When PbGe12Si3 (space group P3m1) is calculated with DFT-LDA, the volume is 22.2 Å³ per atom.